Simulation summary

| Compound | Space group | System | Theory | Remark | Result |
|---|---|---|---|---|---|
| monoclinic Pb5STe4 | C2/m | - | DFT-PBEsol | - | mass density 8.284 g/cm3; average distance from each atom to its closest neighbor 3.139 Å; a-axis lattice constant 7.751 Å; lattice parameter b 4.474 Å; c-axis length 18.45 Å; conventional-cell β 98.39 deg |
| alumotantite (aluminum orthotantalate) | - | -2% biaxial strain in the (100) plane | HSE06@PBE | doubtful: the k-points may have missed a band edge, or a crossing of bands | calculated band gap E_g 5.29 eV |